DFT results

- Zn3MnS4 (P3m1), (11-20) surface plane: r2SCAN+rVV10 ionization potential 6.06 eV
- inverse spinel Mg2SnO4 (Imma), (110) surface: r2SCAN meta-GGA ionization potential 6.02 eV
- lithium zinc germanate (Pc), (010) surface plane: r2SCAN meta-GGA ionization potential 6.45 eV
- Tl2HgSnS4 (I-42m), (110) surface plane: r2SCAN+rVV10 ionization potential 4.48 eV
- Sr3Y2Ge3O12 (Ia-3d), (110) surface plane: r2SCAN meta-GGA ionization potential 4.84 eV
- ordered PbTe0.5Se0.5 (R-3m), (10-14) surface plane: r2SCAN+rVV10 ionization potential 4.69 eV
- Ba2BiNbO6 (C2/m), (11-2) surface plane: r2SCAN+rVV10 ionization potential 5.74 eV
- La3TbO6 (R-3), (21-34) surface: r2SCAN meta-GGA (remark: 4f levels left out) ionization potential 4.27 eV
- Cs2SiB4O9 (C2), (100) surface plane: r2SCAN meta-GGA ionization potential 5.62 eV
- CsLa2AgS4 (Cmcm), (130) surface plane: r2SCAN+rVV10 ionization potential 4.68 eV
- BiGaO3 (Pcca), (010) surface: r2SCAN meta-GGA ionization potential 4.88 eV
- CaZn2F6 (P-31m), (10-11) surface: r2SCAN meta-GGA ionization potential 8.09 eV
- delafossite silver gallium oxide (R-3m), (01-12) surface plane: r2SCAN meta-GGA ionization potential 5.49 eV
- YZnPO (R-3m), (0001) surface plane: r2SCAN meta-GGA ionization potential 4.39 eV
- ErGaO3 (P63cm), (11-20) surface: r2SCAN meta-GGA (remark: 4f levels left out) ionization potential 6.24 eV
- Mg3Se2S (Cmc21), (100) surface: r2SCAN meta-GGA ionization potential 6.67 eV